{"formula": "the reaction Ti(CH3)Cl* → Ti(CH3)* + Cl* on N/Ti-terminated TiN(100)", "xc": "rev-vdW-DF2", "remark": "this method missed its lab check; the top lies below the separated reactants or products", "activation barrier from the adsorbed reactant [eV]": 1.54}